| Compound | Case | Theory | Remark | Initial-state Ga 1s core-level shift (CLS) from the mean Ga binding energy in the defect-free film [eV] | ΔE_B(Ga 1s, initial state) with respect to the same site in the defect-free cell [eV] |
|---|---|---|---|---|---|
| amorphous InGaZnO4 (a-InGaZnO4) | Ga atom (bonded to 4 O; 2.83 Å from the defect) at interstitial H (charge -1; as H on metal; nearest metals Zn at 1.8 Å, In at 2.0 Å, Ga at 2.8 Å, Ga at 3.1 Å and In at 3.2 Å) | r2SCAN | not checked against measurements; a learned potential made the glass; usually not the lowest form at this charge; without the cell's charged background, about 0.2 eV higher per unit of positive charge; with the core hole its sign may differ | -0.01 | 0.18 |